First-principles data

[GGA-PBEsol] Zn/Hf co-doped rocksalt AlN with 12.5% Zn and 12.5% Hf on the cation sites, fully relaxed, single Al36Zn6Hf6N48 SQS (remark: not checked against measurements): unit-cell edge length a = 4.166 Å
[GGA-PBEsol] Ca2ZrO4 in the Ruddlesden-Popper structure, film orientation: (001), biaxial strain: +2%, space group: Pbca, axes: ideal Ruddlesden-Popper cell, a ≤ b (remark: not checked against measurements): unit-cell edge length a = 4.123 Å, b = 4.123 Å, c-axis lattice constant = 11.554 Å, cell volume per formula unit = 98.20 Å^3, mean octahedron–anion–octahedron bond angle = 148.4 deg
[GGA-PBEsol] 4-formula-unit SrTiO3 perovskite supercell with 1 La substituted for Sr and 1 Al for Ti, most stable configuration found, (110)-oriented film, 0% epitaxial strain, P1 symmetry, pseudocubic a ≤ b (remark: not checked against measurements; for one orientation of the dopants): unit-cell edge length a = 3.853 Å, b = 3.861 Å, c-axis lattice constant = 3.860 Å, cell volume per formula unit = 57.42 Å^3, mean octahedron–anion–octahedron bond angle = 169.3 deg, largest cell-angle deviation Δθ_max from 90° = 0.1 deg
[r2SCAN+rVV10] In-doped wurtzite AlN with In on 4.17% of cation sites, fully relaxed, single Al46In2N48 SQS (remark: not checked against measurements): unit-cell edge length a = 3.121 Å, c-axis lattice parameter = 5.006 Å
[r2SCAN+rVV10] HfO2:Si (Pca2₁, Si on 6.25% of cation sites), (111) film, εxx = εyy = -1%, single SQS cell (Hf30Si2O64) (remark: not checked against measurements): unit-cell edge length a = 5.257 Å, lattice parameter b = 4.972 Å, c-axis lattice parameter = 5.011 Å
[r2SCAN+rVV10] Y-doped wurtzite Al0.75Sc0.25N with Y on 2.08% of cation sites, fully relaxed, single Al35Sc12YN48 SQS (remark: not checked against measurements): unit-cell edge length a = 3.233 Å, c-axis lattice parameter = 5.016 Å
[r2SCAN meta-GGA] Mg/O co-substituted wurtzite AlN (2.08% of cation sites Mg, 2.08% of anion sites O), fully relaxed, single Al47MgN47O SQS (remark: not checked against measurements): unit-cell edge length a = 3.111 Å, c-axis lattice parameter = 4.981 Å
[r2SCAN+rVV10] vacancy-compensated Yb-doped Pca2₁ ZrO2, Yb on 6.25% of cation sites and vacancies on 1.56% of O sites, fully relaxed, single Zr30Yb2O63 SQS (remark: not checked against measurements): unit-cell edge length a = 5.276 Å, lattice parameter b = 5.072 Å, c-axis lattice parameter = 5.107 Å
[GGA-PBEsol] rocksalt-structured AlN with substitutional Ga at a cation fraction of 50%, fully relaxed, single Al24Ga24N48 SQS: unit-cell edge length a = 4.137 Å
[r2SCAN meta-GGA] CuSe2 [Pa-3]: lattice parameter along the a axis = 6.131 Å; vs experimental value: a = 6.123 Å (pyrite, synthesized under high pressure)
[r2SCAN meta-GGA] Heusler Cu2HfAl [Fm-3m]: lattice parameter along the a axis = 6.1604 Å; vs experimental value: a = 6.172 Å (L2_1 (Heusler))
[r2SCAN meta-GGA] Hf0.5Zr0.5O2:(Gd,Ta) in the polar Pca2₁ phase, on 6.25% and 6.25% of cation sites respectively, fully relaxed, single Hf14Zr14Gd2Ta2O64 SQS (remark: not checked against measurements): unit-cell edge length a = 5.277 Å, lattice parameter b = 5.068 Å, c-axis lattice parameter = 5.094 Å
[DFT-LDA] polar orthorhombic (Pca21) Hf0.5Zr0.5O2, (011) film at +2% biaxial strain, one quasi-random Hf16Zr16O64 cell (remark: not checked against measurements): unit-cell edge length a = 5.302 Å, lattice parameter b = 5.000 Å, c-axis lattice parameter = 5.030 Å
[r2SCAN meta-GGA] Ta2AlC [P63/mmc]: lattice parameter along the a axis = 3.076 Å, c-axis lattice parameter = 13.930 Å, ΔHf (against diamond) = -0.6 eV atom⁻¹; vs experimental value: a = 3.07, c = 13.8 Å (MAX phase)
[GGA-PBEsol] zinc blende AlN co-doped with 25% Zn and 25% Hf on the cation sites, fully relaxed, single Al24Zn12Hf12N48 SQS (remark: not checked against measurements): unit-cell edge length a = 4.559 Å
[GGA-PBEsol] Sc-doped wurtzite GaN with Sc on 41.7% of cation sites, (0001) film, εxx = εyy = +1%, single SQS cell (Ga28Sc20N48) (remark: not checked against measurements): unit-cell edge length a = 3.365 Å, c-axis lattice parameter = 5.109 Å
[DFT-LDA] calcium- and hafnium-codoped wurtzite GaN, with 8.33% and 8.33% of cation sites occupied, respectively, (0001) film, εxx = εyy = +2%, single SQS cell (Ga40Ca4Hf4N48) (remark: not checked against measurements): unit-cell edge length a = 3.300 Å, c-axis lattice parameter = 5.104 Å
[DFT-LDA] rutile TiO2, (110) film clamped to the lattice of IrO2, space group Cmm2, the ideal rutile cell's axes a ≤ b (remark: not checked against measurements): unit-cell edge length a = 4.456 Å, b = 4.456 Å, c-axis lattice constant = 3.140 Å, cell volume per formula unit = 31.16 Å^3, largest cell-angle deviation Δθ_max from 90° = 0.4 deg
[r2SCAN meta-GGA] β1-NiZn [P4/mmm]: lattice parameter along the a axis = 2.6906 Å, c-axis lattice parameter = 3.1927 Å; vs experimental value: a = 2.747, c = 3.19 Å (β1, CuAu (L1_0) type, at 50 at.% Ni, X-ray diffraction)
[HSE06 hybrid DFT] polar orthorhombic (space group No. 29) Hf0.5Zr0.5O2 co-substituted with La (6.25% of cation sites) and Ti (3.12% of cation sites) plus compensating O-site vacancies (1.56% of O sites), fully relaxed, single Zr15Hf14La2TiO63 SQS (remark: not checked against measurements): unit-cell edge length a = 5.287 Å, lattice parameter b = 5.069 Å, c-axis lattice parameter = 5.112 Å
[GGA-PBEsol] SrHfO3 perovskite containing 1 strontium vacancy and 1 oxygen vacancy per 8 formula units, most stable of the arrangements considered, mechanically free, symmetry Pm, pseudocubic a, b, c from shortest to longest (remark: not checked against measurements): unit-cell edge length a = 4.064 Å, b = 4.071 Å, c-axis lattice constant = 4.089 Å, cell volume per formula unit = 67.66 Å^3, mean octahedron–anion–octahedron bond angle = 158.9 deg, largest cell-angle deviation Δθ_max from 90° = 0.5 deg
[HSE06 hybrid DFT] vacancy-compensated Yb-doped Pca2₁ HfO2, Yb on 18.8% of cation sites and vacancies on 4.69% of O sites, fully relaxed, single Hf26Yb6O61 SQS (remark: not checked against measurements; the polar phase is strongly distorted; a more distorted form of the stress-free polar phase is lower): unit-cell edge length a = 5.216 Å, lattice parameter b = 5.088 Å, c-axis lattice parameter = 5.136 Å
[HSE06 hybrid DFT] vacancy-compensated Yb-doped Pca2₁ Hf0.5Zr0.5O2, Yb on 18.8% of cation sites and vacancies on 4.69% of O sites, fully relaxed, single Hf13Zr13Yb6O61 SQS (remark: not checked against measurements; the polar phase is strongly distorted): unit-cell edge length a = 5.248 Å, lattice parameter b = 5.092 Å, c-axis lattice parameter = 5.134 Å
[r2SCAN meta-GGA] polar orthorhombic (Pca21) HfO2 with Si on 3.12% of the cation sites and Sn on 3.12% of the cation sites, stress-free, one quasi-random Hf30SiSnO64 cell (remark: not checked against measurements): unit-cell edge length a = 5.276 Å, lattice parameter b = 5.015 Å, c-axis lattice parameter = 5.048 Å
[r2SCAN meta-GGA] rocksalt-structured AlN with substitutional B at a cation fraction of 12.5%, fully relaxed, single Al42B6N48 SQS (remark: not checked against measurements): unit-cell edge length a = 4.051 Å
[GGA-PBEsol] Au2TiAl [Fm-3m] (remark: the lattice has imaginary phonons at 295 K in one or more functionals): lattice parameter along the a axis = 6.377 Å
[r2SCAN+rVV10] rocksalt-structured Al0.67Sc0.33N with substitutional La at a cation fraction of 4.17%, fully relaxed, single Al30Sc16La2N48 SQS (remark: not checked against measurements): unit-cell edge length a = 4.287 Å
[HSE06 hybrid DFT] wurtzite GaN doped with Si (6.25% of cation sites), charge-compensated by cation vacancies (2.08% of cation sites), fully relaxed, single Ga44Si3N48 SQS (remark: not checked against measurements): unit-cell edge length a = 3.169 Å, c-axis lattice parameter = 5.157 Å
[r2SCAN+rVV10] GdAlO3 crystallized in a perovskite lattice, Pnma, stress-free, axes apc ≤ bpc ≤ cpc: unit-cell edge length a = 3.703 Å, b = 3.712 Å, c-axis lattice constant = 3.712 Å, cell volume per formula unit = 51.02 Å^3
[DFT-LDA] Y-doped wurtzite Al0.75Sc0.25N with Y on 16.7% of cation sites, fully relaxed, single Al28Sc12Y8N48 SQS (remark: not checked against measurements): unit-cell edge length a = 3.335 Å, c-axis lattice parameter = 4.970 Å
[GGA-PBEsol] cubic zinc-blende GaN with 4.17% of the cations substituted by B, fully relaxed, single Ga46B2N48 SQS (remark: not checked against measurements): unit-cell edge length a = 4.461 Å
[r2SCAN meta-GGA] HfO2:(Y,Ta) in the polar Pca2₁ phase, on 6.25% and 6.25% of cation sites respectively, (001) film, εxx = εyy = +2%, single SQS cell (Hf28Y2Ta2O64) (remark: not checked against measurements): unit-cell edge length a = 5.360 Å, lattice parameter b = 5.143 Å, c-axis lattice parameter = 5.019 Å